Computed values

Q: What does r²SCAN give for CoNbO4 (space group I41md)?
A: The volumetric mass density is 5.85 g/cm^3, the energy relative to the most stable decomposition products is 68 meV/atom and the cohesive energy per atom is 5.92 eV/atom.

Q: What does HSE give for Ti8Ge16O47Se (space group P1)?
A: The volumetric mass density is 4.19 g/cm^3.

Task: estimate the r2SCAN+rVV10 result for orthorhombic SnNb5S12 (space group Pmma, no. 51).
Answer: volumetric mass density 4.43 g/cm^3, cohesive energy per atom 5.15 eV/atom and total DOS at the Fermi energy 0.155 per eV per atom

Q: What does r2SCAN+rVV10 give for Ca6BeTh6F30 (space group R-3)?
A: The volumetric mass density is 6.22 g/cm^3, the energy relative to the most stable decomposition products is 60 meV/atom and the cohesive energy per atom is 5.98 eV/atom.

Q: What does r2SCAN+U+rVV10 give for orthorhombic MoB2O6 (space group Pbcm, no. 57)?
A: The volumetric mass density is 3.18 g/cm^3 and the energy relative to the most stable decomposition products is 72 meV/atom.

Task: estimate the r²SCAN result for rhombohedral NdCdAsO (space group R-3m, no. 166).
Answer: volumetric mass density 6.98 g/cm^3 and energy relative to the most stable decomposition products 25 meV/atom

Task: estimate the r²SCAN result for tetragonal Cu2MgGeSe4 (space group I-42m, no. 121).
Answer: volumetric mass density 4.96 g/cm^3, energy relative to the most stable decomposition products 18 meV/atom and cohesive energy per atom 3.52 eV/atom

Q: What does r²SCAN give for orthorhombic NbCuSi (space group Cmcm, no. 63)?
A: The volumetric mass density is 6.98 g/cm^3, the energy relative to the most stable decomposition products is 375 meV/atom, the cohesive energy per atom is 5.15 eV/atom and the total DOS at the Fermi energy is 0.43 per eV per atom.

Q: What does r²SCAN give for SbB3O6 (space group R3)?
A: The volumetric mass density is 3.44 g/cm^3, the energy relative to the most stable decomposition products is 20 meV/atom and the cohesive energy per atom is 6.08 eV/atom.

Task: estimate the PBE0 result for trigonal EuAl35ON35 (space group P3m1, no. 156).
Answer: volumetric mass density 3.49 g/cm^3 and energy relative to the most stable decomposition products 54 meV/atom

Task: estimate the r²SCAN result for orthorhombic ScGaGe (space group Cmcm, no. 63).
Answer: volumetric mass density 5.62 g/cm^3, energy relative to the most stable decomposition products 54 meV/atom, cohesive energy per atom 4.15 eV/atom and total DOS at the Fermi energy 0.39 per eV per atom

Task: estimate the r²SCAN result for tetragonal CaMn2B2C (space group I4/mmm, no. 139).
Answer: volumetric mass density 4.04 g/cm^3, cohesive energy per atom 4.98 eV/atom and total DOS at the Fermi energy 0.283 per eV per atom

Q: What does r²SCAN give for tetragonal Co10Pt20BP4 (space group P4/m, no. 83)?
A: The volumetric mass density is 15.56 g/cm^3, the energy relative to the most stable decomposition products is 35 meV/atom, the cohesive energy per atom is 5.40 eV/atom and the total DOS at the Fermi energy is 0.42 per eV per atom.

Q: What does r²SCAN give for monoclinic TiNb8C6As4 (space group P2/m, no. 10)?
A: The volumetric mass density is 7.27 g/cm^3, the cohesive energy per atom is 6.59 eV/atom and the total DOS at the Fermi energy is 0.417 per eV per atom.

Task: estimate the r²SCAN result for triclinic Li8TaO6 (space group P-1, no. 2).
Answer: volumetric mass density 4.27 g/cm^3, energy relative to the most stable decomposition products 91 meV/atom and cohesive energy per atom 4.69 eV/atom

Task: estimate the r2SCAN+rVV10 result for monoclinic LaCuTeSe (space group P21/c, no. 14).
Answer: volumetric mass density 6.86 g/cm^3, energy relative to the most stable decomposition products -10 meV/atom and cohesive energy per atom 4.81 eV/atom

Q: What does r2SCAN+rVV10 give for trigonal PbThCl6 (space group P-31c, no. 163)?
A: The volumetric mass density is 4.35 g/cm^3, the energy relative to the most stable decomposition products is 75 meV/atom and the cohesive energy per atom is 4.26 eV/atom.

Task: estimate the r2SCAN+rVV10 result for tetragonal MoGaGe2 (space group I4/mmm, no. 139).
Answer: volumetric mass density 7.87 g/cm^3, energy relative to the most stable decomposition products 160 meV/atom, cohesive energy per atom 4.28 eV/atom and total DOS at the Fermi energy 0.28 per eV per atom

Q: What does r²SCAN give for rhombohedral BaTi8Sn7O24 (space group R3, no. 146)?
A: The volumetric mass density is 4.53 g/cm^3, the energy relative to the most stable decomposition products is 32 meV/atom and the cohesive energy per atom is 5.90 eV/atom.

When AgF (Fm-3m) is measured, the cohesive energy is 571 kJ/mol (heats of formation). When AgF (rock salt (B1), Fm-3m) is measured, the density is 7.076 g/cm³.
Q: What does r2SCAN+rVV10 give for AgF (space group P63/mmc)?
A: The volumetric mass density is 7.66 g/cm^3, the energy relative to the most stable decomposition products is -14 meV/atom and the cohesive energy per atom is 3.20 eV/atom.

When GdVO4 (I41/amd) is measured, the density is 5.47 g/cm³ (single crystal).
Q: What does r²SCAN give for tetragonal GdVO4 (space group I41/amd, no. 141)?
A: The volumetric mass density is 5.48 g/cm^3, the energy relative to the most stable decomposition products is -212 meV/atom and the cohesive energy per atom is 6.59 eV/atom.

Q: What does r2SCAN+rVV10 give for Ta11W5Pb (space group P4/nmm)?
A: The volumetric mass density is 17.03 g/cm^3, the energy relative to the most stable decomposition products is 48 meV/atom, the cohesive energy per atom is 8.07 eV/atom and the total DOS at the Fermi energy is 0.89 per eV per atom.

Q: What does r²SCAN give for monoclinic RbLiO2 (space group P21/m, no. 11)?
A: The volumetric mass density is 3.43 g/cm^3, the energy relative to the most stable decomposition products is 49 meV/atom and the cohesive energy per atom is 3.33 eV/atom.

Q: What does r2SCAN+U give for CaY8Mn7O24 (space group P-1)?
A: The volumetric mass density is 5.48 g/cm^3 and the energy relative to the most stable decomposition products is 25 meV/atom.

Task: estimate the r²SCAN result for tetragonal ScZr3C3N (space group P4/mmm, no. 123).
Answer: volumetric mass density 6.02 g/cm^3, cohesive energy per atom 7.35 eV/atom and total DOS at the Fermi energy 0.096 per eV per atom

Q: What does r²SCAN give for Co6GaB2 (space group Immm)?
A: The volumetric mass density is 8.53 g/cm^3, the energy relative to the most stable decomposition products is 75 meV/atom, the cohesive energy per atom is 4.94 eV/atom and the total DOS at the Fermi energy is 0.74 per eV per atom.

Task: estimate the r2SCAN+rVV10 result for orthorhombic HfNiGe (space group Pnma, no. 62).
Answer: volumetric mass density 11.47 g/cm^3, cohesive energy per atom 6.03 eV/atom and total DOS at the Fermi energy 0.113 per eV per atom

Task: estimate the r²SCAN result for trigonal Sr3Al3Ge2SbO14 (space group P321, no. 150).
Answer: volumetric mass density 4.59 g/cm^3, energy relative to the most stable decomposition products -32 meV/atom and cohesive energy per atom 5.65 eV/atom

Q: What does r2SCAN+rVV10 give for rhombohedral SnH6C2P2O6 (space group R-3, no. 148)?
A: The volumetric mass density is 2.50 g/cm^3, the energy relative to the most stable decomposition products is -7 meV/atom and the cohesive energy per atom is 4.63 eV/atom.

Q: What does r²SCAN give for orthorhombic ScRhSi (space group Pnma, no. 62)?
A: The volumetric mass density is 6.12 g/cm^3, the energy relative to the most stable decomposition products is -78 meV/atom, the cohesive energy per atom is 5.89 eV/atom and the total DOS at the Fermi energy is 0.35 per eV per atom.

Measurements on SnSe2 (P-3m1) find a cohesive energy of 3.03 eV per atom (heats of formation). Measurements on SnSe2 (trigonal, P-3m1) find a density of 6.01 g/cm³.
Q: What does r2SCAN+rVV10 give for triclinic SnSe2 (space group P-1, no. 2)?
A: The volumetric mass density is 5.77 g/cm^3, the energy relative to the most stable decomposition products is 29 meV/atom, the cohesive energy per atom is 3.37 eV/atom and the total DOS at the Fermi energy is 0.11 per eV per atom.

Task: estimate the r²SCAN result for orthorhombic TiGe2O6 (space group Pbcn, no. 60).
Answer: volumetric mass density 5.55 g/cm^3, energy relative to the most stable decomposition products 26 meV/atom and cohesive energy per atom 5.57 eV/atom